DFT results

According to r2SCAN meta-GGA, Lu2CI (space group P63/mmc) has a mass density of 9.76 g/cm3, a formation energy with respect to competing phases of 21 meV/atom, an E<sub>coh</sub> of 5.26 eV per atom and a DOS(E<sub>F</sub>) of 0.52 per eV per atom.
At the r²SCAN+rVV10 level, K2TaCl7 (space group C2/c) shows a mass density of 2.90 g/cm3, a formation energy with respect to competing phases of 44 meV/atom and an E<sub>coh</sub> of 3.84 eV per atom.
According to r2SCAN meta-GGA, CsRbCo2O5 (space group R3) has a mass density of 3.63 g/cm3 and an E<sub>coh</sub> of 4.13 eV per atom.
According to r2SCAN meta-GGA, AgScSe<sub>2</sub> (space group R-3m) has a mass density of 5.63 g/cm3, a formation energy with respect to competing phases of 14 meV/atom and an E<sub>coh</sub> of 4.25 eV per atom. Experimentally, AgScSe2 (orthorhombic, AgErSe2 type, P212121) has a density of 5.33 g/cm³ (X-ray density).
At the r2SCAN meta-GGA level, ZnInSnN<sub>3</sub> (space group Cm) shows a mass density of 6.65 g/cm3, a formation energy with respect to competing phases of 28 meV/atom and an E<sub>coh</sub> of 3.65 eV per atom.
According to DFT (PBE), GdNbN2S (space group P3m1) has a mass density of 6.75 g/cm3, a formation energy with respect to competing phases of 105 meV/atom and an E<sub>coh</sub> of 6.17 eV per atom.
At the r²SCAN+rVV10 level, CaICl (space group C2/m) shows a mass density of 3.28 g/cm3, a formation energy with respect to competing phases of 21 meV/atom and an E<sub>coh</sub> of 3.97 eV per atom.
At the r2SCAN meta-GGA level, SrCaCu (space group Pnma) shows a mass density of 3.28 g/cm3, a formation energy with respect to competing phases of 85 meV/atom, an E<sub>coh</sub> of 2.58 eV per atom and a DOS(E<sub>F</sub>) of 0.68 per eV per atom.
According to r2SCAN meta-GGA, SrTm<sub>4</sub>C<sub>2</sub>O<sub>3</sub> (space group R-3m) has a mass density of 9.35 g/cm3 and a formation energy with respect to competing phases of 32 meV/atom.
According to r2SCAN meta-GGA, EuPt<sub>2</sub>Al<sub>2</sub> (space group P-3m1) has a mass density of 9.28 g/cm3, a formation energy with respect to competing phases of 188 meV/atom, an E<sub>coh</sub> of 5.09 eV per atom and a DOS(E<sub>F</sub>) of 0.56 per eV per atom.
According to r²SCAN+rVV10, MnFeTe2 (space group Pna21) has a mass density of 5.18 g/cm3, a formation energy with respect to competing phases of 118 meV/atom and an E<sub>coh</sub> of 3.56 eV per atom.
According to r2SCAN meta-GGA, NaFe<sub>2</sub>O<sub>2</sub>N (space group Cc) has a mass density of 3.93 g/cm3, a formation energy with respect to competing phases of 54 meV/atom and an E<sub>coh</sub> of 4.67 eV per atom.
According to r²SCAN+rVV10, Cr2O5 (space group Pmmn) has a mass density of 3.47 g/cm3, a formation energy with respect to competing phases of 59 meV/atom and an E<sub>coh</sub> of 4.98 eV per atom.
At the r2SCAN meta-GGA level, SrCr<sub>2</sub>As<sub>2</sub> (space group I4/mmm) shows a mass density of 5.43 g/cm3, a formation energy with respect to competing phases of -26 meV/atom, an E<sub>coh</sub> of 3.61 eV per atom and a DOS(E<sub>F</sub>) of 0.51 per eV per atom.
According to r2SCAN meta-GGA, UMn<sub>2</sub> (space group C2/m) has a mass density of 11.07 g/cm3, a formation energy with respect to competing phases of 232 meV/atom, an E<sub>coh</sub> of 3.82 eV per atom and a DOS(E<sub>F</sub>) of 1.14 per eV per atom. When UMn2 (C15, Fd-3m) is measured, the density is 12.57 g/cm³.
At the r2SCAN meta-GGA level, ordered Fe<sub>2</sub>Te<sub>0.5</sub>Se<sub>2.5</sub> (space group P1) shows a mass density of 4.91 g/cm3 and an E<sub>coh</sub> of 3.61 eV per atom.
According to r²SCAN+rVV10, LaAuSn (space group P6<sub>3</sub>mc) has a mass density of 9.71 g/cm3, a formation energy with respect to competing phases of -78 meV/atom, an E<sub>coh</sub> of 4.80 eV per atom and a DOS(E<sub>F</sub>) of 0.09 per eV per atom.
According to r²SCAN+U, CsNiCl<sub>3</sub> (space group Pm-3m) has a mass density of 4.07 g/cm3 and a formation energy with respect to competing phases of 91 meV/atom.
At the r2SCAN meta-GGA level, Sr3Ru2Tc2O12 (space group P-4) shows a mass density of 6.00 g/cm3, a formation energy with respect to competing phases of 44 meV/atom, an E<sub>coh</sub> of 5.44 eV per atom and a DOS(E<sub>F</sub>) of 0.12 per eV per atom.
At the DFT (PBE) level, KCuMn<sub>3</sub>S<sub>4</sub> (space group Ima2) shows a mass density of 3.15 g/cm3, a formation energy with respect to competing phases of -19 meV/atom and an E<sub>coh</sub> of 3.89 eV per atom.
At the r2SCAN meta-GGA level, Cu<sub>7</sub>O<sub>8</sub> (space group Immm) shows a mass density of 5.21 g/cm3, a formation energy with respect to competing phases of 54 meV/atom, an E<sub>coh</sub> of 3.99 eV per atom and a DOS(E<sub>F</sub>) of 0.18 per eV per atom.
At the r2SCAN meta-GGA level, Ta<sub>8</sub>C<sub>7</sub> (space group Fm-3m) (without spin polarization) shows a mass density of 14.52 g/cm3, an E<sub>coh</sub> of 8.47 eV per atom and a DOS(E<sub>F</sub>) of 0.34 per eV per atom.
According to DFT (PBE), BiTeBr (space group P3m1) has a mass density of 5.85 g/cm3, a formation energy with respect to competing phases of -32 meV/atom and an E<sub>coh</sub> of 2.62 eV per atom. As measured, BiTeBr (P3m1) has a density of 6.65 g/cm³.
At the r²SCAN+rVV10 level, Nb<sub>2</sub>SiTe<sub>4</sub> (space group P2<sub>1</sub>/c) shows a mass density of 6.58 g/cm3, a formation energy with respect to competing phases of -26 meV/atom and an E<sub>coh</sub> of 4.62 eV per atom.
According to r2SCAN meta-GGA, YAlGe (space group Pnma) has a mass density of 5.16 g/cm3, a formation energy with respect to competing phases of 74 meV/atom, an E<sub>coh</sub> of 4.51 eV per atom and a DOS(E<sub>F</sub>) of 0.20 per eV per atom.
At the r2SCAN meta-GGA level, HfNi<sub>4</sub>Si<sub>2</sub> (space group P4<sub>2</sub>/mnm) shows a mass density of 9.03 g/cm3, a formation energy with respect to competing phases of 72 meV/atom, an E<sub>coh</sub> of 5.54 eV per atom and a DOS(E<sub>F</sub>) of 0.63 per eV per atom.
At the r2SCAN meta-GGA level, SrLaVTcO6 (space group Pc) shows a mass density of 6.44 g/cm3, a formation energy with respect to competing phases of 45 meV/atom and an E<sub>coh</sub> of 6.23 eV per atom.
At the r²SCAN+U level, AgTiF<sub>6</sub> (space group C2) shows a mass density of 3.77 g/cm3, a formation energy with respect to competing phases of 59 meV/atom and a DOS(E<sub>F</sub>) of 0.05 per eV per atom.
According to r²SCAN+U, MgMn<sub>7</sub>O<sub>8</sub> (space group P-42m) has a mass density of 4.27 g/cm3 and a formation energy with respect to competing phases of 24 meV/atom.
At the r²SCAN+U level, MnICl (space group C2/m) shows a mass density of 3.98 g/cm3 and a formation energy with respect to competing phases of 12 meV/atom.
At the r2SCAN meta-GGA level, Pd<sub>6</sub>Al<sub>2</sub>Si (space group P-62m) shows a mass density of 9.22 g/cm3, a formation energy with respect to competing phases of 20 meV/atom, an E<sub>coh</sub> of 4.81 eV per atom and a DOS(E<sub>F</sub>) of 0.34 per eV per atom.
At the r2SCAN meta-GGA level, Sr12(O2)13 (space group P-1) shows a mass density of 4.42 g/cm3, a formation energy with respect to competing phases of 26 meV/atom and an E<sub>coh</sub> of 4.47 eV per atom.